Computed values

CoSi2 (cobalt disilicide) in Fm-3m, no. 225, shear displacement of 1/2[1-10] across the (111) slip plane, 1.54 Å between the planes across the cut, 3% out-of-plane compressive strain, constant-stress enthalpy including the work done against the normal load by LDA on r²SCAN geometries (remark: not checked against measurements) → unstable stacking fault energy γ_usf with in-plane relaxation also allowed 1325 mJ/m²
HF/Ti5Si3(0001) with mixed Si/Ti termination by rev-vdW-DF2 (remark: this method missed its lab check; the program warned about an electronic state) → adsorbate binding energy (negative = attractive) -0.55 eV
the reaction SiH3* → SiH2* + H* on Si-terminated NbSi2(10-12) by harmonic transition-state theory on rev-vdW-DF2 (remark: this method missed its lab check on barriers) → log10(kf/s⁻¹) at 200 °C 12.4, log10(kf/s⁻¹) at 300 °C 12.5, log10(kf/s⁻¹) at 400 °C 12.6, common logarithm of the rate constant of the back reaction in s⁻¹ per site, at 300 °C and unit coverages 8.8
bare m-ZrO2(-111) surface, ligand transfer O* + SO2Cl2 → O-SO2Cl* + Cl*, which hands Cl to a top Zr atom (originally bonded to 6 O), cell area 1.33 nm² by transition-state theory on ωB97M-V//r²SCAN+rVV10 (remark: not checked against measurements) → log10 of the rate of passing over the activation barrier in s⁻¹ per available site, gas reactant at 1 Torr, 150 °C 3.8, log10 of the rate of passing over the activation barrier in s⁻¹ per available site, gas reactant at 1 Torr, 250 °C 3.1, log10 of the rate of passing over the activation barrier in s⁻¹ per available site, gas reactant at 1 Torr, 350 °C 2.8, log10 k (k in s⁻¹) at 150 °C, starting from the adsorbed state 3.9, log10 k (k in s⁻¹) at 250 °C, starting from the adsorbed state 5.6, log10 k (k in s⁻¹) at 350 °C, starting from the adsorbed state 6.7
EtCOOH adsorbed on bare NiSi(010), in the setting Pnma, whose b is the shortest axis, undissociated, 0.89 molecules/nm² by r²SCAN+rVV10 (remark: not checked against measurements; the thin slab distorts; the surface is metastable, as it has a lower form; at best metastable, as a reacted form is lower in r2SCAN+rVV10; a bond of the surface opens) → electronic adsorption energy ΔE_ads, exothermic negative -2.00 eV
scission of surface-bound CCHCHCHC into surface-bound CHCHC and CHC on Ru(0001) by rev-vdW-DF2 → r‡(C–C), breaking bond 2.10 Å, rigid-slab imaginary frequency at the first-order saddle point, given as a positive number 403 1/cm, net Bader charge of the adsorbate at the transition state -1.22 e, ΔE_ZPE‡ for the forward reaction -0.12 eV
wurtzite Ga0.75Sc0.25N doped with O (6.25% of anion sites), charge-compensated by cation vacancies (2.08% of cation sites), stress-free, one Ga35Sc12N45O3 SQS, homogeneous ferroelectric reversal along the path through the layered-hexagonal nonpolar reference by r²SCAN+rVV10 (remark: not checked against measurements) → switching barrier Eb 243.8 meV per formula unit, reaction energy of polarization switching, E_final − E_initial, without dopant rearrangement 10.8 meV per formula unit
zincite (zinc monoxide), Li atom occupying a Zn lattice site complexed with a Si atom occupying a Zn lattice site, defect charge of +1 by r2SCAN → Bader charge on a single O atom at 1.1 Å from the defect centre -1.51 e, Bader charge on a single O atom at 2.0 Å from the defect centre -1.49 e, average Bader charge of 2 O atoms 2.5 Å from the defect center -1.29 e, average Bader charge of 3 Zn atoms 2.8 Å from the defect center 1.28 e, average Bader charge of 2 O atoms 2.9 Å from the defect center -1.49 e, Bader charge on a single O atom at 3.4 Å from the defect centre -1.29 e
POF3(a) → PF3(a) + O(a) on the Mo(110) facet by r²SCAN+rVV10//rev-vdW-DF2 (remark: the same calculation in rev-vdW-DF2 missed its lab check) → transition-state energy relative to the adsorbed reactant 0.06 eV, transition-state energy relative to the gas-phase reactant -1.84 eV
an O vacancy in amorphous In-Zn oxide (In:Zn = 1:3), 153-atom sample no. 7 by HISS + transition-state theory with r²SCAN prefactors (remark: a learned potential made the glass; not checked against measurements; corrected for the glass's own relaxation) → log D (base 10, D in cm²/s) at 400 °C with EF pinned at the CBM and trapping in the 0 charge state -12.2
tetragonal pentamolybdenum trisilicide in I4/mcm, no. 140, cell and coordinates from the r²SCAN meta-GGA by r²SCAN + spin-orbit coupling + Boltzmann transport with a constant mean free path (remark: the same calculation in r2SCAN missed its lab check) → 295 K Hall concentration (unsigned, from the mean Hall coefficient) 4.06 ×10²² cm⁻³, Hall mobility at 295 K normalized to a 1 nm mean free path 0.950 cm²/(V s)
third transition state in the aqueous cleavage of the Ge-N bond of Ge(OH)3-NHGeH3 (a cluster model of germanium oxynitride) by F⁻, 3 further explicit waters, etchant at 1 mol/L, associative path; at this point: H transfer by ωB97M-V/SMD//B3LYP-D4 → Wiberg bond index of the Ge–N bond to the leaving group 0.45, IAO net charge q(Ge) of the central atom 1.70 e, leaving N atom charge (IAO) -0.87 e
O_i in an a-HfO2 stack with Ti3AlC(001) electrodes on both sides, N = 7.2×10¹³ cm⁻², 1.2 Å from the electrode's outermost plane at interface 1 by PBEsol (remark: one site in one model) → Bader electron transfer from the defect to the electrode -1.06, net Bader charge of the O atom -1.46 e
O vacancy with two H inside, in non-crystalline InGaZnO4 by HSE06 (remark: a learned potential made the glass; not checked against measurements) → standard deviation over sites of the reaction energy per H for filling the vacancy from H2 gas, charge state 0 empty and 0 filled, Fermi level at the CBM 0.18 eV, standard deviation over sites of the reaction energy per H for filling the vacancy from H2 gas, charge state +2 empty and 0 filled, Fermi level at the CBM 0.23 eV
gas-phase reaction [InEtCl2]2 → 2 InEtCl2 by a collision-limit estimate on ωB97M(2)//PBE0-D3(BJ) (remark: not checked against measurements) → common logarithm of an upper bound on the high-pressure-limit rate constant in s⁻¹ at 200 °C 4.5, common logarithm of an upper bound on the high-pressure-limit rate constant in s⁻¹ at 300 °C 7.2, common logarithm of an upper bound on the high-pressure-limit rate constant in s⁻¹ at 400 °C 9.1
amorphous form of Ga2O3, O atom (bonded to 3 Ga; 2.99 Å from the defect) at an O vacancy holding one H (charge +1; as H on metal; the missing O was bonded to 4 Ga; nearest metals Ga at 1.8 Å, Ga at 2.1 Å, Ga at 2.2 Å, Ga at 2.3 Å and Ga at 3.4 Å) by HSE06 on r²SCAN geometries (remark: such values missed their lab check; a learned potential made the glass) → NQCC C_Q for ¹⁷O 5.20 MHz
amorphous Ga-Zn-O with Ga:Zn = 5:1, Ga atom (bonded to 4 O at 1.83 to 1.92 Å), no defects, quench #2 by r²SCAN with semicore states (remark: such values missed their lab check; a learned potential made the glass) → nuclear quadrupole coupling constant C_Q of ⁷¹Ga -12.4 MHz
β-Si3N4 in P63/m, Si on N's site, charge +2, C1 but nearly C3 symmetry, atom: the defect's Si, with 1 N and 3 Si as neighbours by r2SCAN → single-atom spring constant k_max along the stiffest direction with all other atoms clamped 23.6 eV/Å², intermediate principal value of the onsite force-constant tensor Φii (all other atoms clamped) 19.5 eV/Å², self-force constant along the softest principal axis with the rest of the lattice frozen 14.7 eV/Å²
non-crystalline Al2O3 layer over a non-crystalline InGaZnO4 underlayer, O vacancy with added N (charge 0; spin moment 1 μB; 0.6 Å into the amorphous InGaZnO4 from the interface; nearest its centre are N at 0.0 Å, Al at 1.8 Å and Ga at 2.0 Å) in a stack by PBEsol on HSE06 geometries (remark: atoms' shifts narrowly missed their lab check; one small model of the interface) → defect-induced Al 2p BE shift in the initial-state approximation (one atom, 1.8 Å from the defect center) -0.11 eV, defect-induced Ga 2p BE shift in the initial-state approximation (one atom, 2.0 Å from the defect center) -0.14 eV, defect-induced In 3d BE shift in the initial-state approximation (one atom, 2.2 Å from the defect center) -0.20 eV, defect-induced O 1s BE shift in the initial-state approximation (one atom, 2.6 Å from the defect center) 0.56 eV, defect-induced O 1s BE shift in the initial-state approximation (one atom, 2.7 Å from the defect center) -0.23 eV, defect-induced O 1s BE shift in the initial-state approximation (one atom, 2.8 Å from the defect center) -0.10 eV
cubic Laves phase Al2La in Fd-3m, (001) top surface, current along [110], single crystal with fully diffuse surfaces by r²SCAN + a Boltzmann size-effect model (remark: not checked against measurements; its bulk resistivity comes from a calculation that missed its lab check) → thin-film resistivity at 295 K and 5 nm thickness 70.5 uOhm cm, thin-film resistivity at 295 K and 10 nm thickness 60.8 uOhm cm, thin-film resistivity at 295 K and 20 nm thickness 55.9 uOhm cm
WC (tungsten monocarbide) in P-6m2, no. 187, O_i migration, highest saddle point along the three-dimensional migration path, O adjacent to 1 C and 1 W by r2SCAN → nearest O–C separation 1.49 Å, nearest O–W separation 1.88 Å, distance from O to the nearest ideal C lattice site 1.31 Å, site-to-site distance d for the O jump 2.02 Å
H3PO4-aided reaction of Si(NH2)F2-NH2 (SiN cluster model) with liquid water to break the Si-N bond, with 3 extra explicit water molecules and 1 M etchant, via an associative route by ωB97M-V/SMD//B3LYP-D4 (remark: this method missed its lab check) → ΔGRC relative to isolated reactants (T = 25 °C) 23.8 kJ mol⁻¹, free energy of TS1 (Si–O formation with H transfer) relative to the isolated reactants at 25 °C 31.5 kJ mol⁻¹, relative Gibbs energy of intermediate 1 (adduct, 25 °C, separated reactants = 0) -12.3 kJ mol⁻¹, ΔG(separated reactants → TS2) at 25 °C (H transfer) -9.2 kJ mol⁻¹, relative Gibbs energy of the adduct INT2 (25 °C, separated reactants as zero) -52.3 kJ mol⁻¹, G_rel of the 3rd TS (Si-O bond-forming step, T = 25 °C, zero at separated reactants) -33.9 kJ mol⁻¹
bare (100)-oriented silicon surface with asymmetric dimers in a primitive (2×2) pattern, surface Si atom (bonded to H and 3 Si; 0.3 Å below the adsorbate-free surface's top heavy atom) beside reacted H2Se (split into HSe (on Si) and H (on Si)), coverage 0.85 × 10¹⁴ cm⁻² by r²SCAN ΔSCF on r²SCAN+rVV10 geometries (remark: its lab check passed, but had no case like this; other products may be lower) → Si 2p3/2 XPS binding energy referred to the vacuum level of the surface before adsorption and calibrated to a single measured peak 104.60 eV, XPS chemical shift of Si 2p3/2 from the substrate component 0.36 eV, initial-state component of the Si 2p3/2 binding energy shift with respect to the substrate line 0.16 eV, final-state contribution to the Si 2p3/2 core-level shift relative to the substrate peak 0.20 eV
hybrid organosilica glass (SiCOH) with CH2 substituted for one in four bridging oxygens (simulation cell Si32C16O48H32), one CO molecule, lowest-energy interstitial site of one cell, centre 2.88 Å from the nearest pristine host atom, shortest contact with the host O···H 2.58 Å by rev-vdW-DF2 on r²SCAN+rVV10 geometries (remark: not checked against measurements; the glass is a bond-switching model) → incorporation energy relative to the isolated gas species (negative if bound) -0.31 eV
cuprite (dicopper oxide), Al interstitial defect by r2SCAN (remark: this charge state isn't settled) → dNN(Al–O) at q = +3 1.80 Å, dNN(Al–O) at q = +1 1.78 Å
wurtzite BeO in P63mc, B on Be's site, in its lowest form at each charge by r2SCAN (remark: not checked against measurements) → transition level ε(-/3-) measured from the VBM 7.62 eV, linear pressure coefficient of ε(-1/-3) − E_VBM 47 meV/GPa, linear pressure coefficient of E_CBM − ε(-1/-3) 3 meV/GPa
the gas-phase reaction GeCl3(NHiPr) → GeHCl3 + HN=CMe2 by transition-state theory on CCSD(T)//PBE0-D3(BJ) (remark: not checked against measurements) → log10 of the high-pressure-limit rate constant in s⁻¹ at 200 °C -17.6, log10 of the high-pressure-limit rate constant in s⁻¹ at 300 °C -12.3, log10 of the high-pressure-limit rate constant in s⁻¹ at 400 °C -8.5
hydroxylated (001) face of monoclinic-phase HfO2 bearing 7.6 bridging OH groups per square nanometer, surface Hf atom (bonded to 6 O, and to N of the adsorbate; 0.9 Å below the adsorbate-free surface's top heavy atom) beside the adsorbed product of the step O-H* + Hf(NMe2)4 → O-Hf(NMe2)3* + HNMe2, coverage 0.95 × 10¹⁴ cm⁻² by PBEsol ΔSCF on r²SCAN+rVV10 geometries (remark: its lab check passed, but had no case like this; the product may have lower forms; less sure for a transition metal in a compound) → XPS chemical shift of Hf 4f7/2 from the substrate component -0.05 eV
amorphous In-Zn-O with In:Zn = 2:1, O atom (neighbours In at 2.12 Å (which has 5 O), In at 2.16 Å (5 O), In at 2.20 Å (4 O), In at 2.30 Å (6 O); 2.41 Å from the defect) at an O vacancy (charge +1; the missing O was bonded to 3 In and 1 Zn; nearest metals In at 1.8 Å, In at 2.2 Å, Zn at 2.2 Å, In at 2.8 Å and In at 3.6 Å) by LAK on r²SCAN geometries (remark: a learned potential made the glass; it may ionize in a larger cell; this form is never the stable one in HSE06) → Ns↑ − Ns↓ in the atom's PAW sphere 0.007 electrons, α minus β p-electron population in the atom's PAW sphere 0.048 electrons
gaseous Fe(C2Me2)(CO)3, name: (2-butyne)tricarbonyliron by ωB97M-V without VV10//ωB97X-D3(BJ) (remark: not checked against measurements) → isotropic static electronic polarizability 18.3 Å3
H2S adsorbed on fluorinated α-Al2O3(1-102) with 8.2 terminal F and 8.2 bridging F per nm², undissociated, 0.82 molecules/nm² by r²SCAN+rVV10 (remark: the surface is metastable, as it has a lower form; a bond of the surface opens) → shortest bond length between an S atom of the adsorbate and an Al atom of the surface 2.45 Å, length of the shortest S-H···F H-bond, measured from the adsorbate H atom to the acceptor 1.88 Å, largest S-H bond length change upon adsorption 0.021 Å
gas-phase proton-transfer reaction BBr3 + CH3OH → BBr2OCH3 + HBr by PW6B95-D3(BJ)//ωB97X-D3(BJ) (remark: the same calculation in ωB97M-V missed its lab check on activation energies) → H(TS) − H(separated reactants) at 298 K on the singlet (S = 0) surface 10.7 kJ mol⁻¹